Crystal & Space group & Theory & Result \\
\hline
ScNiAs & Pnma & r2SCAN & average volume per atom 15.2 Å3/atom \\
Th3CO3Se & R3m & r²SCAN+rVV10 & average volume per atom 18.5 Å3/atom \\
GeO2, doped with 10^18 cm⁻³ Al, grown at 1000 °C with anion share 0.75 & - & VASP (PBEsol with hybrid band edges) & acceptor binding energy 0.313 eV \\
10-nm-thick Sr-doped Ga17In19N36 & - & VASP (PBE+U) & level position in the gap, E_t − E_VBM 0.7611 eV; E_b (electron capture) 0.0756 eV; log₁₀ τ_SRH -9.19 s \\